Formula & System & Theory & Remark & Result \\
\hline
(110) surface of CuCl & ligand transfer Cl* + Hacnac → acnac* + HCl (acnac = 4-iminopent-2-en-2-olate), which hands acnac to a top Cu atom (originally bonded to 3 Cl), 1.60 nm² supercell & r²SCAN+rVV10 & not checked against measurements; the product has a lower form; the whole slab distorted, so it may not be the real surface & reaction energy at infinite separation of both reactants and products 1.38 eV \\
the reaction Al(CH3)2Cl* → Al(CH3)2* + Cl* on Al-terminated Al3Ta(110) precovered with 5.7 I per nm² & 1.4 nm² cell & rev-vdW-DF2 & this method missed its lab check on clean surfaces' barriers; the layer rearranges into a higher form than its reference, and a lower one may exist; any barrier to entering the layer is left out & Ea,app (from the gas-phase reactant) -0.38 eV \\
amorphous In-Ga-Zn oxide (In:Ga:Zn = 2:1:3) & O atom (neighbours Ga at 1.88 Å (which has 4 O), Ga at 1.90 Å (5 O), Zn at 1.96 Å (4 O)), defect-free, quenched sample 3, 1 eV broadening, energy scale calibrated to ZnO's measured peak & LAK with a full core hole on r²SCAN geometries & not checked against measurements; a learned potential made the glass & σ_peak (O K-edge absorption, 1st of 2 peaks) 1.05 Mb; absolute height of the 2nd of 2 peaks in the oxygen K-edge absorption spectrum 0.84 Mb \\
MgZnO₂ (Pmc2₁) with W replacing 3.12% of the Mg atoms, a dopant density of 6.6×10²⁰ cm⁻³ & ordered alloy host, neutral dopants in a periodic supercell, lattice fixed at undoped r2SCAN values, Cs site, without spin-orbit coupling & LAK on r²SCAN geometries & the same calculation in HSE06 missed its lab check; another form is close in energy, and other methods may prefer it & calculated doped-minus-undoped band gap difference using the host-like band edges 0.093 eV \\
amorphous In-Ga oxide (In:Ga = 1:5) & Ga atom (bonded to 5 O; 3.41 Å from the defect) at interstitial H (charge -1; as a hydroxyl; nearest metals Ga at 2.4 Å, Ga at 2.7 Å, In at 2.7 Å, Ga at 2.8 Å and In at 3.2 Å) & r2SCAN meta-GGA & not checked against measurements; a learned potential made the glass; it may ionize in a larger cell; metals trap two of the electrons, and in HSE06 such forms are almost never as stable as charge +1; without the cell's charged background, about 0.2 eV higher per unit of positive charge; with the core hole its sign may differ & Ga 1s binding energy shift in the initial-state approximation, relative to the Ga mean in the pristine film 0.04 eV; Ga 1s binding energy shift without final-state effects, relative to the same atom in the absence of the defect -0.17 eV \\
amorphous In-Ga-Zn oxide (In:Ga:Zn = 2:1:1) & O atom (neighbours Zn at 1.91 Å (which has 4 O), In at 2.09 Å (5 O), In at 2.16 Å (6 O), Ga at 2.31 Å (4 O); 2.34 Å from the defect) at an O vacancy (charge 0; the missing O was bonded to 1 In, 1 Ga and 2 Zn; nearest metals In at 1.5 Å, Ga at 1.8 Å, Zn at 1.8 Å, Zn at 2.8 Å and Ga at 3.7 Å), 1 eV broadening, energy scale calibrated to ZnO's measured peak & LAK with a full core hole on r²SCAN geometries & such values missed their lab check; a learned potential made the glass & oxygen K-edge photoabsorption onset (defined by σ reaching 0.25 Mb) 531.39 eV; O K-edge XAS centroid (528–548 eV) 538.45 eV; E_peak (O K-edge XAS, peak 1 of 4) 533.6 eV; E_peak (O K-edge XAS, 2nd of 4 peaks) 535.3 eV; energy position of peak 3 of 4 in the O K-edge absorption spectrum 539.2 eV; energy of the 4th of 4 peaks in the oxygen K-edge X-ray absorption spectrum 546.3 eV \\
dissociation of adsorbed N₂H₄ into adsorbed NH₂NH and H on Cl-precovered Ir(111) (7.8 Cl atoms per nm²) & supercell area of 1.03 nm² & harmonic transition-state theory on r²SCAN+rVV10//rev-vdW-DF2 & the same calculation in rev-vdW-DF2 missed its lab check on clean surfaces' barriers; the barrier may be too high, as the path starts above the reactants' lowest state; the layer rearranges into a higher form than its reference, and a lower one may exist; the search may have missed a lower arrangement of the layer & log10 of the reverse rate constant in s⁻¹ at 300 °C, per site at unit coverages 6.1 \\
NH₂/NH-terminated β-Si₃N₄(0001) (6.0 and 6.0 nm⁻², respectively) & reaction N-Ta(NtBu)(NEt2)2* + NH3 + NH3 → N-Ta(NtBu)(NH2)(NEt2)* + HNEt2 + NH3 (co-reactant's ligand exchange; following N-H* + Ta(NtBu)(NEt2)3 → N-Ta(NtBu)(NEt2)2* + HNEt2; the grafted Ta is bonded to one NH of the surface), cell area 1.50 nm² & r²SCAN+rVV10 & this method missed its lab check on barriers & forward barrier from the adsorbed state 1.19 eV; relative energy of the TS (separated reactants = 0) 0.34 eV; reverse energy barrier from the product state before desorption 0.61 eV \\